Simulation summary

formula, system, functional, remark, result
pristine α-Al₂O₃(0001), "surface Al atom (bonded to 3 O, and to Cl of the adsorbate; 0.3 Å above the adsorbate-free surface's top heavy atom) beside reacted GeCl4 (split into Cl3Ge (on Al and O) and Cl (on Al)), at a coverage of 0.73/nm²", r²SCAN on r²SCAN+rVV10 geometries, other products may be lower, "initial-state Bader charge of Al (no core hole) 2.46 e; final-state partial charge on Al from Bader analysis, including the charge of the core hole 2.88 e"
amorphous SiO₂ with 4.1 OH/nm², "reaction Ru(dmbd)(CO)3 → Ru(dmbd)(CO)2* + CO (Ru(dmbd)(CO)3 = tricarbonyl(2,3-dimethylbutadiene)ruthenium) at a full inhibitor layer of butylphosphonic acid (bound by BuPO3H2 + OH* → PC4H10O3* + H2O; 3.4 per nm²), less one molecule per cell,, 1.45 nm² periodic slab model", optB88-vdW//r²SCAN+rVV10, not checked against measurements; a spectator ligand has slipped on or left its metal; one patch of a glass that a learned potential made; the slab has a lower form, reaction energy from the separated reactants to the separated products 1.57 eV
F/Si(100)-(2×1) with F-Si-Si-F dimers, "etch step (*Si)2(*SiF)SiF + HF(g) → (*Si)2SiF2 + *SiHF (HF breaking the Si-Si dimer bond; biaxially strained by +2%), lateral cell size: 1.23 nm²", HSE06-D3(BJ)//r²SCAN+rVV10, r2SCAN+rVV10 missed its lab check on barriers, reaction barrier measured from the adsorbed initial state 1.47 eV; TS energy relative to isolated reactants 1.25 eV; reverse activation energy 2.75 eV; effective barrier (largest energy rise from an earlier to a later state along the pathway) 1.47 eV
gaseous Si2HCl5, name: pentachlorodisilane, ωB97M-V//ωB97X-D3(BJ), -, weight of Cl-centered 3p orbitals in the vertical-ionization hole orbital 60 %; weight of Si-centered 3p orbitals in the vertical-ionization hole orbital 21 %; weight of H-centered 1s orbitals in the vertical-ionization hole orbital 7 %; weight of Si-centered 3s orbitals in the vertical-ionization hole orbital 6 %; contribution from outside the free atoms' occupied shells to the orbital emptied by vertical ionisation 6 %; root-mean-square radius of the orbital emptied on vertical ionisation 2.4 angstrom
H⁺ release from [Cu(C₆H₅N₃)(H₂O)₅]²⁺ yielding [Cu(C₆H₄N₃)(H₂O)₄]⁺ + H₂O in water, "ligand, in any protonation state: benzotriazole", PBE0-D3(BJ)/SMD//B3LYP-D4 with no outer waters and a literature proton hydration energy, the same calculation in ωB97M-V/SMD missed its lab check; the method's mean absolute error on like measurements is 4.1 log units; a structure keeps a stray imaginary mode, pK_a at 25 °C 3.8
[Mo(H₂O)₆]³⁺(aq) ⇌ [Mo(OH)(H₂O)₅]²⁺(aq) + H⁺(aq), -, ωB97M-V/C-PCM//B3LYP-D4 with no outer waters and a literature proton hydration energy, the same calculation in ωB97M-V/SMD missed its lab check, pK_a at 25 °C -9.2
"amorphous mixed oxide of indium, gallium and zinc in the atomic proportions 3:1:2", "O atom (bonded to 1 In and 3 Zn; 3.16 Å from the defect) at interstitial H (charge -1; as a hydroxyl; nearest metals Zn at 2.5 Å, Ga at 2.6 Å, Zn at 2.6 Å, Zn at 2.6 Å and In at 2.7 Å)", HSE06 on r²SCAN geometries, "such values missed their lab check; a learned potential made the glass; it may ionize in a larger cell; metals trap two of the electrons, and in HSE06 such forms are almost never as stable as charge +1; includes a lasting rearrangement of the glass", oxygen-17 quadrupolar coupling C_Q -1.58 MHz
gas-phase dissociative electron attachment e⁻ + TaEtCl4 → TaEtCl3 + Cl⁻, -, ωB97M-V//ωB97X-D3(BJ), not checked against measurements, thermochemical onset at 0 K 0.20 eV
the gas-phase dissociative electron attachment e⁻ + BH(NH2)2 → B(NH2)2⁻ + H, -, PBE0-D3(BJ)//ωB97X-D3(BJ), not checked against measurements, thermochemical onset at 0 K 4.47 eV
NH₂* ⟶ NH* + H* at the Al-terminated (110) facet of γ-phase TiAl, -, r²SCAN+rVV10//rev-vdW-DF2, not checked against measurements; the slab's lower magnetic state isn't used, "reaction energy relative to isolated adsorbed species, without coadsorbate interactions -0.66 eV"
"Ta ad-cluster of 3 atoms on a freestanding MoS₂ sheet one layer thick, lacking one in 16 of its top S atoms", "lowest-energy isomer identified, without surface reaction", DFT-PBEsol, the same calculation in r2SCAN+rVV10 missed its lab check; rests on an intact structure that is metastable against reacting with the surface; the flat form isn't level, "ΔE per atom relative to bulk metal 2.43 eV; per-atom atomisation energy of the adsorbed cluster into gas-phase atoms, leaving the clean slab 6.50 eV"
step Si(CH₃)₃(OSi(OH)₃) + NH₂OH → Si(CH₃)₃(ONH₂) + Si(OH)₄ in aqueous medium, "non-ionized species at 1 mol·L⁻¹ in pure water, solvent not modeled explicitly", ωB97M-V/C-PCM//B3LYP-D4, checked against only a few measurements, free-energy change ΔG from reactants to products at 25 °C 19.0 kJ/mol
Sb + Ba system (two neutral atoms in free space), "lowest-energy state found, with respect to the isolated atoms", scalar-relativistic ωB97M-V, not checked against measurements, interaction energy at a separation of 1.4 Å 74.52 eV; interaction energy at a separation of 1.5 Å 52.61 eV; interaction energy at a separation of 1.6 Å 36.84 eV; interaction energy at a separation of 1.8 Å 17.69 eV; interaction energy at a separation of 2 Å 8.074 eV; interaction energy at a separation of 2.2 Å 2.991 eV
gaseous CoBr(CO)3, name: bromotricarbonylcobalt, binary-encounter-Bethe (BEB) theory on Hartree-Fock orbitals with an ωB97M-V threshold, not checked against measurements; Hartree-Fock's electronic state may differ from DFT's; a ground state's spin is unsure, total electron-impact ionization cross section at 10 eV 0.0677 Å²; total electron-impact ionization cross section at 12 eV 0.811 Å²; total electron-impact ionization cross section at 15 eV 2.17 Å²; total electron-impact ionization cross section at 20 eV 4.29 Å²; total electron-impact ionization cross section at 30 eV 8.36 Å²; total electron-impact ionization cross section at 50 eV 12.2 Å²
intrinsic SF on (111) in a disordered face-centred cubic Cu₀.₈₃₃Zn₀.₁₆₇ alloy, without solute segregation, PBEsol on r²SCAN geometries, the same calculation in r2SCAN missed its lab check, planar fault energy 2.9 mJ/m²
elementary step Al(CH₃)₂Cl₂* → Al(CH₃)₂Cl* + Cl* at the Al/Rh-terminated (110) surface of RhAl, -, harmonic transition-state theory on r²SCAN+rVV10//rev-vdW-DF2, the same calculation in rev-vdW-DF2 missed its lab check on barriers; no saddle was found on the path, "log10 of the forward rate coefficient in s⁻¹ at 200 °C 11.6; log10 of the forward rate coefficient in s⁻¹ at 300 °C 11.7; log10 of the forward rate coefficient in s⁻¹ at 400 °C 11.8; log10 of the reverse rate constant in s⁻¹ at 300 °C, per site at unit coverages 8.1"